PBEsol0 run on rhombohedral Pb4 Se5 Sn1 (R-3m, rhombohedral), (11-20) facet, 8.6 Å film finished: E_vac − E_CBM = 3.3 eV
PBE run on Pb2SeTe (R-3m) finished: a-axis length = 4.515 Å, lattice parameter c = 22.12 Å, volumetric mass density = 7.923 g/cm3, average distance from each atom to its closest neighbor = 3.160 Å, minimum atomic pair distance r_min = 3.126 Å